Computed values

HSE06 hybrid DFT gives PbGe4O9 (P-6c2, no. 188) a theoretical electronic band gap of 4.84 eV.
PET-OMat-S (machine-learned potential) gives PtNiNb2 (C2/m, no. 12) an atomic volume of 15.6 Å³/atom.
DFT (PBEsol) gives the (110) surface of V4Ru3Co (P4/mmm) (4.2 Å film) a density of states within about 0.2 eV of the Fermi energy of 1.379 states/eV per atom and a maximum site-projected spin moment of 0.000 μ_B.
r2SCAN meta-GGA predicts that a film, in (11-20) orientation, of CoFe2Mn (approximately 7 Å thick, with Ni on the outermost Mn sites) has a density of states within about 0.2 eV of the Fermi energy of 0.889 states/eV per atom, a spin polarization P close to the Fermi level of -56.90 % and a maximum site-projected spin moment of 3.020 μ_B.
HISS+SOC predicts that a (100) film of K2CdGeSe4 (about 8 Å thick (on the ordered crystal's own axes)) has a theoretical direct gap Eg,dir of 2.852 eV.
MS0 gives ZrCoCu2 (I4/mmm) (remark: doubtful: it includes the strain energy of another functional's geometry) an E_f of -0.15 eV per atom.
WC predicts that the (010) surface of RbBeCl3 (Cmc21) (20.6 Å film) has an ionization energy of 6.70 eV.
PET-MAD-S 1.6+D3(BJ) (machine-learned potential) predicts that Ag2Ba2AsSb (P-6m2, no. 187) has an elastic tensor component C44 of 30.62 GPa, a Poisson's ratio (Voigt–Reuss–Hill average) of 0.228, an isotropic aggregate VP of 3.722 km s⁻¹, a S-wave velocity of the polycrystalline material of 2.209 km s⁻¹ and a θD from elastic constants of 236.6 K.
HSE12 gives a neutral vacancy on the As sublattice (site 2 of 2) in AlIn3P3As (Cm, no. 8) (calculated in a cell of 32 atoms) (remark: doubtful) a net spin magnetic moment per cell of 0.500 μ_B and a maximum site-projected spin moment of 0.054 μ_B.
r2SCAN meta-GGA predicts that WBaO4 (001) (P21/m, no. 11) (21.8 Å slab) has an ionization energy of 6.51 eV.
SevenNet-l3i5 (machine-learned potential) gives fcc Ru (110) (4.0 Å slab) a γ_surf of 3.09 J/m².
HSE06 hybrid DFT gives Ba substituting for K in K2SrCd2O4 (C2/m) (1 in 6) (remark: doubtful: it includes the strain energy of another functional's geometry) a ΔE_sub of -1.47 eV.
WC predicts that a neutral Ti-on-In antisite in InTi4MgC2 (P-6m2, no. 187) (relative to the pure elements, supercell of 32 atoms) (remark: doubtful: it includes the strain energy of another functional's geometry) has a formation energy of 1.28 eV.
MACE-MPA-0 (machine-learned potential) gives Zn4Pt5Fe (P4/mmm, no. 123) an atomic volume of 14.5 Å³/atom.
SevenNet-0 (machine-learned potential) gives Fe4Ni3Pt3Cu2 (I4/mmm) (remark: doubtful: it relaxed to a cell whose proportions differ from the given one's by over 8%) a S-wave velocity of the polycrystalline material of 1.700 km s⁻¹ and a θD from elastic constants of 244.6 K.
r2SCAN meta-GGA gives a neutral vacancy on the S sublattice in SnHfS2Te2 (P-3m1, no. 164) (calculated in a cell of 24 atoms) a density of states within about 0.4 eV of the Fermi energy of 0.205 states/eV per atom.